| Compound | Space group | System | Functional | ΔE_f [eV per atom] |
|---|---|---|---|---|
| HfZr3O8 | P1 | - | r²SCAN | -3.74 |
| Zr10Pb3B16 | P3m1 | - | r²SCAN | -0.90 |
| TiFeCuSb | F-43m | - | r²SCAN | -0.03 |
| Co3SiN4 | Pmn21 | - | r²SCAN | -0.18 |
| Ba3Ru2O7 | I4/mmm | - | r²SCAN | -2.19 |
| Zr14N19 | Cmcm | - | r²SCAN | -1.72 |
| Zn24Se6S17 | Pm | - | r²SCAN | -0.89 |
| CoIrGa2 | Fm-3m | without spin polarization | r²SCAN | -0.29 |